{"formula": "Cu2HfS3", "sg": "P21/m", "xc": "HSE", "computed min. direct gap [eV]": 1.559}
{"formula": "Au3Al3SeS5", "sg": "Cm, #8", "xc": "GGA-PBEsol", "Hill shear modulus [GPa]": 28.52, "Young's modulus (Voigt–Reuss–Hill average) [GPa]": 76.72, "highest zone-center phonon frequency of the computed cell [cm⁻¹]": 464.8, "mixing energy relative to AuAlS2 and AuAlSe2 in the R-3m structure [meV atom⁻¹]": 7.524, "ν_VRH": 0.345, "longitudinal wave speed cL in a polycrystal [km/s]": 4.329}
{"formula": "ordered MgHf1.5Zr0.5In", "sg": "Fmmm, #69", "xc": "r2SCAN+SOC", "remark": "doubtful: it includes the strain energy of another functional's geometry", "mixing energy relative to MgZr2In and MgHf2In in the P4/mmm structure [meV atom⁻¹]": -1.385}
{"formula": "MnSnSe4", "sg": "C2/m", "case": "sheet, 1 layer", "xc": "HSE", "ionisation energy [eV]": 5.97}
{"formula": "NbCrTe5 (010)", "sg": "P21/m, #11", "case": "7.6 Å film", "xc": "HSE", "computed band gap [eV]": 0.00}
{"formula": "Cd2SnSiAs4", "sg": "I-4", "case": "(100) surface, 14.9 Å film", "xc": "GGA-PBEsol", "computed band gap [eV]": 0.71}
{"formula": "ordered Ir3In0.5Al0.5", "sg": "P4/mmm, #123", "xc": "DFT-LDA", "DOS within ~0.4 eV of EF [states/eV per atom]": 0.972}
{"formula": "benitoite-type BaSi4O9", "case": "substitutional indium on the silicon site (6-fold site), 1 in 8", "xc": "r²SCAN", "length of lattice vector a [Å]": 6.670, "c [Å]": 9.759, "average of the 6 shortest interatomic distances from the doping site [Å]": 2.129, "volumetric strain based on volume per atom [%]": 9.116}
{"formula": "CoTeO3 (001)", "sg": "Pnma, #62", "case": "10.5 Å film", "xc": "r²SCAN", "remark": "not the ground state", "magnetization M [Bohr magnetons per atom]": 0.60}
{"formula": "NiFe", "case": "film, in (110) orientation,, about 10 Å thick ({110} on the underlying cubic axes), with Mn for the outermost Fe", "xc": "GGA-PBEsol", "magnetization M [Bohr magnetons per atom]": 1.78}
{"formula": "La2Ir2Pt2P3 (100)", "sg": "I-4m2, #119", "case": "8.2 Å film", "xc": "SOGGA", "vacuum work function [eV]": 3.97}
{"formula": "LaPdNi4", "sg": "Cmmm, #65", "case": "neutral vacant nickel site (8-fold site), 36-atom cell, from the pure elements", "xc": "MACE-MPA-0 (machine-learned potential)", "remark": "doubtful: a label or description may not fit the structure that was computed", "defect formation energy [eV]": 1.44}